DFT results

Fe2O13N4 in C2 was studied in r2SCAN+U+rVV10, where its calculated direct band gap equals 2.11 eV.
Within r2SCAN+rVV10, AuCsC8 in Pmmm is found to have a calculated electronic band gap of 0.00 eV.
Within DFT (r2SCAN), Sr12Al14O33 in P1 is found to have a calculated electronic band gap of 3.00 eV.
Within DFT (r2SCAN), Ta2CsO2 in I4/mmm is found to have an E_f of -0.99 eV per atom.